Simulation summary

harmonic transition-state theory on rev-vdW-DF2 gives the reaction SiH<sub>3</sub>CH<sub>3</sub>* → SiH<sub>2</sub>CH<sub>3</sub>* + H* on Si-terminated PtSi(011) (axes b < a < c) precovered with 7.6 F per nm² (in-plane cell area 1.58 nm²) (remark: this method missed its lab check on clean surfaces' barriers; the layer has a lower arrangement that the search missed; the saddle has no imaginary mode on a rigid slab; the surface itself rearranges; counts from the reactant's rearranged layer; the top may be too high, as its layer is in a higher form than the reactant's; may include a further rebuilding of the surface; any barrier to entering the layer is left out) a log10 of the reaction probability per collision from the gas (300 °C, if the layer doesn't block it) of -6.3.